C7H4O2SZn (C2/c) was studied in r2SCAN+rVV10, where its C44 equals 5.3 GPa, its C55 equals 2.0 GPa, its C66 equals 2.3 GPa, its C15 equals -2.3 GPa, its C25 equals 0.0 GPa and its C35 equals 3.2 GPa.
the Ba-Mg-In-Ga compound BaMgInGa₂ (I-4m2) was studied in DFT-r2SCAN, where its C11 equals 88.8 GPa, its C12 equals 22.7 GPa, its C13 equals 26.7 GPa, its C33 equals 82.2 GPa, its C44 equals 46.5 GPa and its C66 equals 34.4 GPa.
Ag1 K2 P1 S4 (P-1) was studied in r2SCAN+rVV10, where its C44 equals 7.7 GPa, its C55 equals 9.4 GPa, its C66 equals 12.8 GPa, its C14 equals 0.4 GPa, its C15 equals -2.6 GPa and its C16 equals 3.5 GPa.
Within r2SCAN+rVV10, HTeO3 (Pna21) is found to have a C44 of 33.2 GPa, a C55 of 33.3 GPa and a C66 of 33.9 GPa.
Ba1 F10 Se2 (C2/c) was studied in r2SCAN+rVV10, where its C11 equals 37.5 GPa, its C12 equals 17.8 GPa, its C13 equals 20.8 GPa, its C22 equals 70.8 GPa, its C23 equals 26.6 GPa and its C33 equals 44.2 GPa.
Within r2SCAN+U, Mn1 O5 P1 V1 (P-1) is found to have a C11 of 187 GPa, a C12 of 43.2 GPa, a C13 of 68.9 GPa, a C22 of 193 GPa, a C23 of 46.5 GPa and a C33 of 170 GPa.
Within DFT-r2SCAN, Ba2 Ga2 Ge2 P1 (C2/m) is found to have a C11 of 84.4 GPa, a C12 of 35.0 GPa, a C13 of 27.0 GPa, a C22 of 81.0 GPa, a C23 of 33.9 GPa and a C33 of 58.6 GPa.
Within r2SCAN+rVV10, C₈H₅CuN₇O₂ (P-1) is found to have a C45 of 2.9 GPa, a C46 of 0.1 GPa and a C56 of 0.4 GPa.